Computed values

Calculations on Sb substituting for As (next to 1 As and 3 Pd) in IrPd3As8 (space group R-3) (1 in 16) with GGA-PBEsol yield a density of states N(E) averaged over approximately E$_{F}$ ± 0.4 eV of 0.321 states/eV per atom. Calculations on GeIn$_{5}$S$_{4}$ (space group I4/m) with AM05 yield a theoretical VBM–CBM gap of 0.00 eV. Calculations on copper at the iridium position (Cu$_{\mathrm{Ir}}$) (next to 4 Ir and 4 Ni) in Ir$_{5}$La$_{2}$Ni$_{5}$ (space group Pmmm) (1 of 10 replaced) with r²SCAN yield a ΔE$_{sub}$ of 0.64 eV. Calculations on tetragonal pentamolybdenum trisilicide with HSE06 yield a density of states N(E) averaged over approximately E$_{F}$ ± 0.4 eV of 0.478 states/eV per atom.